Simulation summary

transition-state theory on HSE06-D3(BJ)//r2SCAN+rVV10 predicts that the reaction O-Ge(OEt)3* + H2O → O-Ge(OH)(OEt)2* + EtOH (co-reactant's ligand exchange; following O-H* + Ge(OEt)4 → O-Ge(OEt)3* + EtOH; the grafted Ge is bonded to one O of the surface) on α-cristobalite SiO2(101) surface with 4.9 single silanol groups/nm² (1.63 nm² cell) (remark: r2SCAN+rVV10 missed its lab check on barriers; a higher saddle may lie on the way; the products lie above the transition state) has a log10 of the rate constant of crossing the barrier in s⁻¹ (from the adsorbed state, 300 °C) of 3.7 and a log10 of the rate constant of crossing the barrier in s⁻¹ (from the adsorbed state, 400 °C) of 4.9.
transition-state theory on rev-vdW-DF2//r2SCAN+rVV10 predicts that the etch step (*N)2(*NH)Sn(NH2) + HF(g) → (*N)2(*NH)SnF + NH3(g) (HF replacing NH2; Sn in place of the reacting Si atom) on β-Si3N4(0001) surface with 6.0 NH2 groups and 6.0 NH groups per nm² (1.50 nm² cell) (remark: r2SCAN+rVV10 missed its lab check on barriers) has a log10 of the rate constant of crossing the barrier in s⁻¹ (from the adsorbed state, 25 °C) of 7.3, a log10 of the rate constant of crossing the barrier in s⁻¹ (from the adsorbed state, 250 °C) of 9.6 and a log10 of the rate constant of crossing the barrier in s⁻¹ (from the adsorbed state, 600 °C) of 10.8.